## Sc₄RhSn₄ [C2/m]
r²SCAN results
bulk modulus: 85 GPa

## Ac₄Al₃CrO₁₂ [Im-3m]
r²SCAN results
bulk modulus: 201 GPa

## Cu3Au-type NbIr₃
r²SCAN results
bulk modulus: 339 GPa

## TiNbMoN₃ [R3]
r²SCAN results
bulk modulus: 336 GPa

## BaAuC₈ [C2/m]
r²SCAN+rVV10 results
bulk modulus: 117 GPa

## Sc2TiGa [P-3m1]
r²SCAN results
bulk modulus: 79 GPa

## graphitic zinc monoxide
DFT-LDA results
bulk modulus: 166 GPa
experiment: ZnO (wurtzite, P63mc): bulk modulus = 139.4 GPa

## Ba₃PdV₄(PO₄)₈ [C2/m]
r²SCAN+U results
bulk modulus: 75 GPa

## CaTi₃O₇ [P2₁/m]
r²SCAN results
bulk modulus: 153 GPa

## BaLa₄Al₃Si₇ [P-6m2]
r²SCAN results
bulk modulus: 73 GPa

## BaHgSe [P4/nmm]
r²SCAN+rVV10 results
bulk modulus: 32 GPa

## Ti4TaTe4 [I4/m]
r²SCAN results
bulk modulus: 48 GPa

## Hf₃Zr₂Nb₃N₈ [Cmme]
r²SCAN results
bulk modulus: 280 GPa

## Ca₃LaFe₈As₈ [P222]
r²SCAN results
bulk modulus: 71 GPa

## Zr₅H₄S₂ [I4/mmm]
r²SCAN results
bulk modulus: 122 GPa

## Ag5Ga3Te8 [P-4]
r²SCAN results
bulk modulus: 46 GPa